r2SCAN run on Ag4Au5Sn (space group #123) finished: lightness (L*) = 89, a* = 1, CIE b* = 8, chroma (C*ab) = 8
r2SCAN run on YAgSe2 (space group #164) finished: band gap pressure coefficient = -64.1 meV/GPa, calculated band gap volume deformation potential = 3.91 eV, calculated rate of change of the minimum vertical gap with the natural logarithm of volume = 3.88 eV, bulk modulus under hydrostatic loading = 61.0 GPa
r2SCAN+rVV10 shifted to the HSE06 gap run on C3HClS3 (space group P21/c) finished: n∞ = 2.12, ε∞ = 4.49, refractive index at 589 nm = 2.26, zero-frequency electronic birefringence Δn(0) = 0.489, birefringence at a wavelength of 589 nm = 0.593, Abbe value = 8.4
r2SCAN+U run on Cs2LiTi3F12 (space group R-3m) finished: mh (∥ ab) = 6.4 m_0
r2SCAN+rVV10 run on Cs2BiTe3 (space group #63) finished: volume-specific absorption cross-section σ_abs/V of a small sphere in H₂O (400–700 nm) = 14 μm²/μm³, volume-specific absorption cross-section σ_abs/V of a small sphere in H₂O (700–1350 nm) = 5.2 μm²/μm³
r2SCAN run on CaCo2Si3 (space group #63) finished: average QTAIM charge of Ca = 1.34 e, average QTAIM charge of Co = -0.70 e, average QTAIM charge of Si = 0.02 e
r2SCAN run on Mn3Ru4Al (space group #47) finished: G-modulus = 112 GPa, elastic modulus = 286 GPa, Poisson's ratio = 0.27, volumetric mass density = 9.28 g cm⁻³, bulk modulus under hydrostatic loading = 211 GPa, universal anisotropic index = 1.0
r2SCAN run on KNaMnH9 (space group #62) finished: electron effective mass along [010] = 1.2 m_0, electron effective mass along a = 4.9 m_0, electron effective mass along [001] = 6.7 m_0
r2SCAN run on TaZnAl2 (space group I4/mmm) (remark: metallic, and in good metals electrons carry most of the heat) finished: electronic thermal conductivity from the Wiedemann–Franz law at room temperature = 44 W/m-K, Pugh ratio (K/G) = 1.49, speed of longitudinal sound waves = 5.82 km s⁻¹, transverse sound velocity = 3.46 km s⁻¹, average acoustic velocity = 3.84 km s⁻¹, Debye temperature = 457 K, minimum lattice thermal conductivity κ_min = 1.1 W/m-K
r2SCAN run on Rh4SiAs3 (space group Pm) finished: unscreened Drude plasma frequency ħω_p = 3.06 eV, lowest principal unscreened plasma frequency = 2.23 eV, lowest bulk plasmon energy = 21.05 eV, fraction of incident sunlight absorbed by an opaque specimen = 50 %, fraction of daylight transmitted by a 10-nm-thick film = 21 %, width of the photon-energy range with hyperbolic dispersion = 0.00 eV
r2SCAN run on Ca4Ag3Au (space group #123) finished: density of states at the Fermi level with spin-orbit coupling = 0.75 per eV per atom
HSE06 run on HfRuTe (space group #216) finished: calculated min. direct gap = 0.75 eV, calculated fundamental gap including spin–orbit effects = 0.74 eV, calculated minimum direct band gap with spin-orbit coupling = 0.74 eV